Calculated properties

We ran ωB97M-V/SMD//B3LYP-D4 with 12 explicit outer waters on the binding of the C5H7O2⁻ anion to [Hg(H2O)6]²⁺ yielding [Hg(C5H7O2)(H2O)2]⁺ + 4 H2O in water (ligand, in any protonation state: acetylacetonate) (remark: this method missed its lab check; the method's mean absolute error on like measurements is 1.8 log units) and found that its base-10 logarithm of the binding constant K at 25 °C is 10.5 and its standard Gibbs energy of reaction (ΔrG°) at 25 °C is -60.0 kJ mol⁻¹.